Computed values

1. junction between SrTixGe1−xO3 (x = 0.5) and LaGaxSc1−xO3 (x = 0.75), (001) orientation, at the in-plane lattice constant of SrTi0.5Ge0.5O3: a dielectric-dependent hybrid + SOC hole barrier from the first layer into the second 0.081 eV, calculated first layer's gap 4.756 eV, calculated second layer's gap 6.655 eV
2. junction between SrHfO3 and BaHfxTi1−xO3 (x = 0.75), (001) orientation, at the in-plane lattice constant of BaHf0.75Ti0.25O3: a dielectric-dependent hybrid + SOC hole barrier from the first layer into the second -0.302 eV, calculated first layer's gap 6.382 eV, calculated second layer's gap 4.409 eV
3. NaSbO3/LaAl0.5Sc0.5O3 on NaSbO3(001): a dielectric-dependent hybrid + SOC hole barrier from the first layer into the second -0.871 eV, calculated first layer's gap 3.815 eV, calculated second layer's gap 5.647 eV
4. β-Al0.25Ga1.75O3/β-Al1.25In0.5Ga0.25O3 on β-Ga2O3(001): a dielectric-dependent hybrid + SOC (remark: this method failed a lab check: barrier for holes) hole barrier from the first layer into the second 0.084 eV
5. junction between LaAlxSc1−xO3 (x = 0.25) and SrxPb1−xHfO3 (x = 0.5), (001) orientation, at the in-plane lattice constant of Sr0.5Pb0.5HfO3: a dielectric-dependent hybrid + SOC hole barrier from the first layer into the second -0.703 eV, calculated first layer's gap 6.168 eV, calculated second layer's gap 4.271 eV
6. junction between KxAg1−xSbO3 (x = 0.5) and KTaO3, (001) orientation, at the in-plane lattice constant of K0.5Ag0.5SbO3: a dielectric-dependent hybrid + SOC hole barrier from the first layer into the second 0.636 eV, calculated first layer's gap 1.126 eV, calculated second layer's gap 3.826 eV
7. SrSnO3/LaLuO3 on BaSnO3(001): a dielectric-dependent hybrid + SOC hole barrier from the first layer into the second -0.852 eV, calculated first layer's gap 3.928 eV, calculated second layer's gap 6.608 eV
8. junction between CaZrxSn1−xO3 (x = 0.75) and BaTiO3, (001) orientation, at the in-plane lattice constant of BaTiO3: a dielectric-dependent hybrid + SOC hole barrier from the first layer into the second -0.898 eV, calculated first layer's gap 6.490 eV, calculated second layer's gap 3.187 eV
9. junction between β-Al0.75In0.5Ga0.75O3 and β-Al1.5In0.25Ga0.25O3, (−201) orientation, at the in-plane lattice constant of β-Ga2O3: a dielectric-dependent hybrid + SOC (remark: this method failed a lab check: barrier for holes) hole barrier from the first layer into the second 0.492 eV
10. junction between GaN and InxGa1−xN (x = 0.25), (0001) orientation, at the in-plane lattice constant of GaN: HSE06 + SOC (remark: this method failed a lab check: barrier for holes) hole barrier from the first layer into the second -0.267 eV
11. junction between KTaxNb1−xO3 (x = 0.75) and PbTiO3, (001) orientation, at the in-plane lattice constant of SrTiO3: a dielectric-dependent hybrid + SOC hole barrier from the first layer into the second -1.257 eV, calculated first layer's gap 3.551 eV, calculated second layer's gap 2.410 eV
12. junction between KNbO3 and KTaO3, (001) orientation, at the in-plane lattice constant of KNbO3: a dielectric-dependent hybrid + SOC hole barrier from the first layer into the second 0.205 eV, calculated first layer's gap 2.889 eV, calculated second layer's gap 3.755 eV
13. junction between AlSb and MgS1−xTex (x = 0.5625), (110) orientation, at the in-plane lattice constant of Al0.875Ga0.125Sb: HSE06 + SOC hole barrier from the first layer into the second 1.447 eV, calculated first layer's gap 1.534 eV, calculated second layer's gap 2.730 eV
14. Ba0.5Pb0.5Hf0.75Ti0.25O3/KTaO3 on Ba0.5Pb0.5Hf0.75Ti0.25O3(001): a dielectric-dependent hybrid + SOC hole barrier from the first layer into the second 0.383 eV, calculated first layer's gap 3.719 eV, calculated second layer's gap 3.545 eV
15. junction between NaTaO3 and SrSnO3, (001) orientation, at the in-plane lattice constant of GdScO3: a dielectric-dependent hybrid + SOC hole barrier from the first layer into the second 0.477 eV, calculated first layer's gap 4.162 eV, calculated second layer's gap 4.499 eV
16. β-Al0.75Ga1.25O3/β-Al0.5In0.25Ga1.25O3 on β-Ga2O3(001): a dielectric-dependent hybrid + SOC (remark: this method failed a lab check: barrier for holes) hole barrier from the first layer into the second -0.103 eV
17. junction between CaxPb1−xZrO3 (x = 0.5) and Ba0.5Sr0.5Zr0.75Hf0.25O3, (001) orientation, at the in-plane lattice constant of Ba0.5Sr0.5Zr0.75Hf0.25O3: a dielectric-dependent hybrid + SOC hole barrier from the first layer into the second 1.296 eV, calculated first layer's gap 4.355 eV, calculated second layer's gap 5.609 eV
18. junction between LaGaxLu1−xO3 (x = 0.5) and SrxPb1−xTiO3 (x = 0.5), (001) orientation, at the in-plane lattice constant of NdScO3: a dielectric-dependent hybrid + SOC hole barrier from the first layer into the second -0.712 eV, calculated first layer's gap 6.605 eV, calculated second layer's gap 2.633 eV
19. junction between SrTiO3 and BaxPb1−xTiO3 (x = 0.5), (001) orientation, at the in-plane lattice constant of SrTiO3: a dielectric-dependent hybrid + SOC hole barrier from the first layer into the second -0.791 eV, calculated first layer's gap 3.447 eV, calculated second layer's gap 2.465 eV
20. junction between Ca0.5Pb0.5Zr0.25Hf0.75O3 and SrZrO3, (001) orientation, at the in-plane lattice constant of SrZrO3: a dielectric-dependent hybrid + SOC hole barrier from the first layer into the second 1.368 eV, calculated first layer's gap 4.430 eV, calculated second layer's gap 5.925 eV
21. junction between KTaO3 and KxNa1−xNbO3 (x = 0.5), (001) orientation, at the in-plane lattice constant of PrScO3: a dielectric-dependent hybrid + SOC hole barrier from the first layer into the second -0.228 eV, calculated first layer's gap 3.677 eV, calculated second layer's gap 2.875 eV
22. junction between LaxY1−xLuO3 (x = 0.5) and SrxPb1−xZrO3 (x = 0.5), (001) orientation, at the in-plane lattice constant of Ba0.5Pb0.5ZrO3: a dielectric-dependent hybrid + SOC hole barrier from the first layer into the second -0.345 eV, calculated first layer's gap 6.351 eV, calculated second layer's gap 4.426 eV
23. junction between β-AlGaO3 and β-AlInxGa1−xO3 (x = 0.25), (001) orientation, at the in-plane lattice constant of β-AlIn0.25Ga0.75O3: a dielectric-dependent hybrid + SOC (remark: this method failed a lab check: barrier for holes) hole barrier from the first layer into the second 0.041 eV
24. junction between YInO3 and YxBi1−xScO3 (x = 0.5), (001) orientation, at the in-plane lattice constant of PbSnO3: a dielectric-dependent hybrid + SOC hole barrier from the first layer into the second -0.571 eV, calculated first layer's gap 4.701 eV, calculated second layer's gap 4.106 eV
25. junction between β-Al0.5In0.25Ga1.25O3 and β-(InxGa1−x)2O3 (x = 0.125), (−201) orientation, at the in-plane lattice constant of β-In0.25Ga1.75O3: a dielectric-dependent hybrid + SOC (remark: this method failed a lab check: barrier for holes) hole barrier from the first layer into the second 0.060 eV
26. junction between K0.5Ag0.5Ta0.25Nb0.75O3 and KxAg1−xTaO3 (x = 0.5), (001) orientation, at the in-plane lattice constant of KTaO3: a dielectric-dependent hybrid + SOC hole barrier from the first layer into the second 0.143 eV, calculated first layer's gap 2.794 eV, calculated second layer's gap 3.576 eV
27. junction between Ge and AlxGa1−xAs (x = 0.5), (110) orientation, at the in-plane lattice constant of GaAs: HSE06 + SOC hole barrier from the first layer into the second 0.916 eV, calculated first layer's gap 0.711 eV, calculated second layer's gap 1.943 eV
28. junction between In0.1875Al0.625Ga0.1875N and GaN, (0001) orientation, at the in-plane lattice constant of GaN: HSE06 + SOC (remark: this method failed a lab check: barrier for holes) hole barrier from the first layer into the second -0.267 eV
29. β-In0.25Ga1.75O3/β-Al0.5In0.25Ga1.25O3 on β-Ga2O3(001): a dielectric-dependent hybrid + SOC (remark: this method failed a lab check: barrier for holes) hole barrier from the first layer into the second -0.027 eV
30. junction between MgS1−xTex (x = 0.125) and InP, (110) orientation, at the in-plane lattice constant of InP: HSE06 + SOC hole barrier from the first layer into the second -1.000 eV, calculated first layer's gap 3.142 eV, calculated second layer's gap 1.384 eV
31. junction between CaSnxTi1−xO3 (x = 0.25) and AgTaxNb1−xO3 (x = 0.25), (001) orientation, at the in-plane lattice constant of SrTiO3: a dielectric-dependent hybrid + SOC hole barrier from the first layer into the second -1.108 eV, calculated first layer's gap 4.218 eV, calculated second layer's gap 2.380 eV
32. junction between MgS1−xTex (x = 0.125) and Ge, (110) orientation, at the in-plane lattice constant of Ge: HSE06 + SOC hole barrier from the first layer into the second -2.272 eV, calculated first layer's gap 3.439 eV, calculated second layer's gap 0.716 eV